DFT results

r2SCAN predicts that V5Pd in P4/mmm (-0.8% biaxial strain parallel to (001)) has a unit-cell edge length a of 2.977 angstrom, a lattice constant c of 9.105 angstrom, a density of 7.431 g/cm³, a mean nearest-neighbour (NN) spacing of 2.556 angstrom, a shortest V–neighbor distance in the first coordination shell of 2.515 angstrom and a distance from vanadium to the furthest atom in its first coordination sphere of 2.977 angstrom.
PET-MAD-S 1.6 (machine-learned potential) gives InAl2P2As in P3m1 a compression modulus of 71 GPa.
HSE06 gives Y2TiAu6 in P6/mmm a spin polarization P close to the Fermi level of -7.08 % and a largest local spin magnetic moment μ_spin of 1.435 μ_B.
PBEsol gives WPt6Ti5 in Cmmm (remark: without LO-TO splitting) a top zone-centre optical mode of 294 cm-1.